First-principles data

MnFe₂Al (#225), Ti incorporated on the Mn sublattice, sublattice concentration 1/8
functional: DFT (r2SCAN)
remark: not the ground state; doubtful
electronic density of states near the Fermi level (within about 0.4 eV): 0.958 states/eV per atom
spin polarization P close to the Fermi level: -48.38 %
net spin magnetic moment per cell: 56.9 μB
max. atomic spin moment m_s: 2.830 μB

Zr₁₀CrSb₄As (#5)
functional: MGGAC
electronic density of states near the Fermi level (within about 0.4 eV): 0.782 states/eV per atom

Hf7TaC6N2 (Cm), neutral Ta-on-Hf antisite (site 6 of 7), 48-atom cell
functional: hybrid DFT (HSE06)
electronic density of states near the Fermi level (within about 0.4 eV): 0.181 states/eV per atom

HfZr₅N₆ (#187), Pb incorporated on the Zr sublattice (site 1 of 3), sublattice concentration 1/20
functional: vdW-DF-C09
electronic density of states near the Fermi level (within about 0.4 eV): 0.273 states/eV per atom

TiNbPd₁₄ (#65)
functional: DFT-PBEsol
remark: doubtful
electronic density of states near the Fermi level (within about 0.4 eV): 0.772 states/eV per atom

NbW₃S₃Se₅ (#156), neutral S vacancy defect (site 1 of 3), 36 atoms/cell
functional: DFT (r2SCAN)
electronic density of states near the Fermi level (within about 0.4 eV): 0.283 states/eV per atom

BaIr2In9 (P6/mmm), Zn substituting for In (10-fold site), 1 in 18
functional: hybrid DFT (HSE06)
electronic density of states near the Fermi level (within about 0.4 eV): 0.178 states/eV per atom

Ca2RhIn3 (R-3m), Zr substituting for Ca, 1 in 8
functional: TASK
electronic density of states near the Fermi level (within about 0.4 eV): 0.459 states/eV per atom

Zr₆C₅ (#12), B incorporated on the C sublattice (site 1 of 3), sublattice concentration 1/15
functional: DFT-PBEsol
electronic density of states near the Fermi level (within about 0.4 eV): 0.300 states/eV per atom

CaCu₆Sb₄ (#143), neutral Ca antisite on the Sb site (9-fold site), 33 atoms/cell
functional: EV93
electronic density of states near the Fermi level (within about 0.4 eV): 0.365 states/eV per atom

Ti₄ZnInN₂ (#187), C incorporated on the N sublattice, sublattice concentration 1/8
functional: hybrid DFT (HSE06)
electronic density of states near the Fermi level (within about 0.4 eV): 0.317 states/eV per atom

AuAg₃ (#12), neutral Ag vacancy defect (next to 9 Ag and 3 Au), 36 atoms/cell
functional: DFT-PBEsol
electronic density of states near the Fermi level (within about 0.4 eV): 0.269 states/eV per atom

TaMn₃ (#156), Mo incorporated on the Ta sublattice (next to 13 Mn and 3 Ta), sublattice concentration 1/9
functional: DFT-PBEsol
remark: not the ground state; doubtful
electronic density of states near the Fermi level (within about 0.4 eV): 1.289 states/eV per atom
spin polarization P close to the Fermi level: -7.12 %
net spin magnetic moment per cell: 8.447 μB
max. atomic spin moment m_s: 2.799 μB

GaAlNP (#115)
functional: TM
electronic density of states near the Fermi level (within about 0.4 eV): 0.105 states/eV per atom

TiMoCu (#129)
functional: vdW-DF3-opt1
electronic density of states near the Fermi level (within about 0.4 eV): 0.597 states/eV per atom

Pt₄Cu₂InGa (#139)
functional: DFT-PBEsol
electronic density of states near the Fermi level (within about 0.4 eV): 0.247 states/eV per atom
energy of mixing ΔE_mix (reference states: Pt₂CuGa and Pt₂CuIn, both in space group P4/mmm): 21.27 meV/atom
Voigt–Reuss–Hill shear modulus: 75.73 GPa
isotropic Young's modulus in the Voigt–Reuss–Hill (VRH) scheme: 202.5 GPa
polycrystalline Poisson's ratio ν (Hill average): 0.337
polycrystalline longitudinal sound velocity: 4.446 km s⁻¹